First-principles data

FeRh4Pt (P4/mmm) / r2SCAN meta-GGA / computed band gap with spin-orbit coupling 0.00 eV
Pd8Cu2Bi (C2/m) / r2SCAN meta-GGA / computed band gap with spin-orbit coupling 0.00 eV
CoBiSb (Pmn2_1) / HSE06 hybrid DFT / computed band gap with spin-orbit coupling 0.00 eV
Sr4AlSb4 (P42/nmc) / r2SCAN+rVV10 / computed band gap with spin-orbit coupling 0.00 eV
Hf2Co2Ni5 (C2/m) / r2SCAN meta-GGA / computed band gap with spin-orbit coupling 0.00 eV
Hg2Tl2Te (R-3m) / HSE06 hybrid DFT / computed band gap with spin-orbit coupling 0.00 eV
IrGe4 (P3_121) / r2SCAN meta-GGA / computed band gap with spin-orbit coupling 0.00 eV
Fe2IrGe (F-43m) / r2SCAN meta-GGA / computed band gap with spin-orbit coupling 0.00 eV